Computed values

DFT-r2SCAN gives Mg2Pt4Ga3 (Cmce) an interband ε2 (0.5 eV) of 114, an interband ε2 (0.75 eV) of 72, an interband ε2 (1 eV) of 55, an interband ε2 (1.25 eV) of 36, an interband ε2 (1.5 eV) of 25 and an interband ε2 (2 eV) of 14.